Calculated properties

Within ωB97X-D3(BJ), the gas-phase abstraction Pt(CH3)2(cod) + Cl → Pt(cyclo[CH2CH2CHCHCH2CHCHCH])(CH3)2 + HCl (cod: 1,5-cyclooctadiene) is found to have a S(products) − S(reactants) at 298 K and 1 bar of 37.6 J/(mol K) and a zero-point energy correction to the reaction enthalpy of -19.3 kJ/mol. the aqueous oxidation of the Si-B bond of SiH2(OH)-BH3⁻ (a cluster model of boron-doped silicon) by H2O2 (3 further explicit waters, etchant at 1 mol/L, one-step oxidation) was studied in LC-ωPBE-D3(BJ)/SMD//B3LYP-D4 (remark: this method missed its lab check; B3LYP-D4 and ωB97M-V disagree, so the saddle may be misplaced), where its free energy of activation ΔG_act (25 °C, max. rise from reactants or any prior minimum) equals 171.1 kJ/mol and its log10 of the reaction rate per bond in 1/s from the Eyring equation at 25 °C with 1 M etchant equals -17.2. Within LAK on r²SCAN geometries, an In atom (neighbours O at 2.08, 2.11, 2.21, 2.22, 2.26 and 2.58 Å; nearest metal Ga at 3.06 Å; 4.84 Å from the defect) at an O vacancy (charge +1; the missing O was bonded to 1 In, 1 Ga and 1 Zn; nearest metals In at 1.8 Å, Ga at 2.2 Å, Zn at 2.2 Å, Zn at 2.8 Å and Ga at 3.0 Å) in a-InGaZnO4 (cooling rate 3 K/ps) (remark: not checked against measurements; a learned potential made the glass; it may ionize in a larger cell; the isotropic part lacks core polarization; this form is never the stable one in HSE06) is found to have a ¹¹⁵In isotropic hyperfine coupling constant of 68.6 MHz, a smallest-magnitude eigenvalue of the In-115 hyperfine matrix of 67.8 MHz, a ¹¹⁵In hyperfine coupling tensor principal component (intermediate in magnitude) of 68.4 MHz and a principal ¹¹⁵In hyperfine coupling constant of greatest magnitude of 69.5 MHz. a vacuum-separated Hf0.5Zr0.5O2 (011) slab containing 8 cation planes and constructed from the non-centrosymmetric orthorhombic structure (space group Pca2_1) (polar axis c, Hf and Zr in alternate planes, at -3% biaxial strain, bare, faces named by its polarization as cut) was studied in LDA on r²SCAN+rVV10 geometries (remark: not checked against measurements; the film left that phase as it relaxed, and what it became depends on the search), where its slab excess energy over the equally strained bulk, divided by the combined area of both faces equals 1.424 J/m^2, its E − E_bulk(monoclinic P21/c, unstrained) equals 466.9 meV per cation and its E_vac at the face with positive polarisation charge referenced to E_vac at the face with negative polarisation charge equals 0.00 eV. Within optB88-vdW//rev-vdW-DF2, an adlayer of CH3O on Si-terminated hexagonal MoSi2(10-11) (1.07 nm² cell) (remark: not checked against measurements; the surface itself rearranges; at best metastable in rev-vdW-DF2) is found to have an average formation energy per adsorbate at a coverage of 9.4 nm⁻², relative to gas-phase CH4, H2O and H2 of 0.03 eV. the gas-phase reaction SiH2(CH3)2 → Si(CH3)2 + H2 was studied in transition-state theory on ωB97M-V//PBE0-D3(BJ) with Lindemann falloff (remark: this method missed its lab check on main-group rates), where its log10 of the rate constant in s⁻¹ at 300 °C in 100 Pa of N2 equals -11.6. the reaction Al(CH3CH(CH2)CH3)(N(CH3)2)* → Al(CH3CH(CH2)CH3)* + N(CH3)2* on Al-terminated Al3Ti(110) was studied in r²SCAN+rVV10//rev-vdW-DF2 (remark: the same calculation in rev-vdW-DF2 missed its lab check), where its E_a from the adsorbed reactant equals 0.90 eV. Within ωB97M-V/SMD//B3LYP-D4 with no outer waters, [Cu(C2H4N4)(OH)] (solvent: water) (linear, singlet, ligand bound by 1 ring N, protonated at ring N; ligand, in any protonation state: 3-amino-1,2,4-triazole) is found to have an intrinsic atomic orbital (IAO) charge of the Cu atom of 0.67 e, an intrinsic atomic orbital charge on the 3-amino-1,2,4-triazole ligand of 0.15 e, a net IAO charge on coordinated hydroxide of -0.82 e and a most positive IAO partial charge among the hydrogen atoms of 0.378 e.